First-principles data

Sc2Co2In in Cmmm; DFT (r2SCAN); V$_{zz}$(Sc): -1.40 ×10²¹ V/m²; η of the EFG at Sc: 0.95; magnitude of C$_{Q}$(Sc): 7.46 MHz; position of the highest-frequency peak in the scandium NQR spectrum: 1.44 MHz; V$_{zz}$(Co): -3.27 ×10²¹ V/m²; η of the EFG at Co: 0.69
La2RhAu3Zn4 in P-4m2; DFT (r2SCAN); wavelength of the dip in reflectivity: 510 nm; R$_{min}$ at the reflectivity dip: 53 %